r2SCAN gives Nb₂Ca₅SrO₈ [I4/mmm, tetragonal] a formation enthalpy of -2.6 eV atom⁻¹.
PET-OMAD-S (machine-learned potential) predicts that SnGeSi₂₂ [P1, triclinic] has a formation enthalpy of 0.0 eV atom⁻¹.
LAK predicts that SnTi₃O₈ [R3̄, rhombohedral] (remark: doubtful: it includes the strain energy of another functional's geometry) has a formation enthalpy of -2.9 eV atom⁻¹.
PW91 predicts that Al2NP [R3m] has a formation enthalpy of -0.8 eV atom⁻¹.
PBE predicts that NbTaLi₂O₆ [R3̄, rhombohedral] has a formation enthalpy of -2.6 eV atom⁻¹.
PBE+D3(BJ) predicts that RbCsAs₂O₄ [Pmc2₁, orthorhombic] has a formation enthalpy of -1.5 eV atom⁻¹.
MS2 gives Y3AlF12 [Im-3m] (remark: doubtful: it includes the strain energy of another functional's geometry) a formation enthalpy of -3.8 eV atom⁻¹.
MACE-MPA-0 (machine-learned potential) gives Hg₂Mg [I4/mmm, tetragonal] a formation enthalpy of -0.1 eV atom⁻¹. In the lab, it shows a formation enthalpy of -60.5 kJ/mol (298 K, Knudsen effusion mass spectrometry).
PBE+D3 gives LaB₁₂ [Fm3̄m, cubic] a formation enthalpy of -0.2 eV atom⁻¹.
PET-OMat-S (machine-learned potential) gives PtSeTe [P3m1, trigonal] a formation enthalpy of -0.4 eV atom⁻¹.
PET-OMAD-S (machine-learned potential) gives Ga2Al2As3Sb [Pmm2] a formation enthalpy of -0.3 eV atom⁻¹.
PBE+D3(BJ) gives a 2D slab of BiSbSeTe₂ [C2/m, monoclinic] (1 layer thick) a formation enthalpy of -0.2 eV atom⁻¹.
PET-OMAD-S (machine-learned potential) gives a 2D slab of Hf₂SeS₃ a formation enthalpy of -1.5 eV atom⁻¹.
LDA gives a 2D slab of Mo₂NbTaO₁₁ [R3m, rhombohedral] (1 layer thick) (remark: doubtful: it includes the strain energy of another functional's geometry) a formation enthalpy of -2.6 eV atom⁻¹.
revPBE+D3(BJ) predicts that InAl₅As₃P₃ [P1, triclinic] (remark: doubtful: it includes the strain energy of another functional's geometry) has a formation enthalpy of -0.4 eV atom⁻¹.
PBEsol predicts that WPb2 [P6222] has a formation enthalpy of 1.0 eV atom⁻¹.
rev-vdW-DF2 gives SnNbSe₂Te₂ [P2/m, monoclinic] a formation enthalpy of -0.4 eV atom⁻¹.
PBE+D3(BJ) gives a 2D slab of portlandite CaH₂O₂ (1 layer thick) a formation enthalpy of -1.9 eV atom⁻¹.
LDA gives In₂Sc₃N₅ [Immm, orthorhombic] (remark: doubtful: it includes the strain energy of another functional's geometry) a formation enthalpy of -1.3 eV atom⁻¹.
TPSS predicts that SnGeSi₁₄ [Cm, monoclinic] (remark: doubtful: it includes the strain energy of another functional's geometry) has a formation enthalpy of 0.1 eV atom⁻¹.
PBEsol predicts that AlCsBr₄ [Pnma, orthorhombic] has a formation enthalpy of -1.7 eV atom⁻¹.
vdW-DF gives 3R-GaSe (remark: doubtful: it includes the strain energy of another functional's geometry) a formation enthalpy of -0.6 eV atom⁻¹. In the lab, GaSe (phase not stated) shows a formation enthalpy of -146.4 kJ/mol (298 K).
PBE predicts that Ge5Si3C2 [Cm] has a formation enthalpy of 0.3 eV atom⁻¹.
PBE gives Ge₂SiC₃ [Cm, monoclinic] a formation enthalpy of 0.4 eV atom⁻¹.